First-principles data

Crystal & Case & Theory & Remark & Initial-state O 1s core-level shift (CLS) from the mean O binding energy in the defect-free film [eV] & Initial-state chemical shift of the O 1s XPS binding energy from the same atom's defect-free value [eV] \\
\hline
amorphous oxide with a metal composition of In:Ga:Zn = 2:1:3 & O atom (bonded to 1 In, 1 Ga and 2 Zn; 3.15 Å from the defect) at an O vacancy holding two H (charge 0; as two H on metals; the missing O was bonded to 3 In and 1 Zn; nearest metals In at 2.0 Å, In at 2.1 Å, Zn at 2.5 Å, In at 2.6 Å and Zn at 3.2 Å) & r2SCAN & not checked against measurements; a learned potential made the glass; with the core hole its sign may differ & 0.20 & 0.02 \\